Simulation summary

We ran r2SCAN meta-GGA on a 2D form of InSe (indium monoselenide) (+2% biaxial strain in its plane) (remark: without LO-TO splitting) and found that its highest-frequency Γ mode without LO–TO splitting is 221 cm-1.
When LiAlS2 (lithium aluminum disulfide) (P3m1) (-1.5% biaxial strain in the (0001) plane) is calculated with WC (remark: without LO-TO splitting), the highest-frequency Γ mode without LO–TO splitting is 573 cm-1.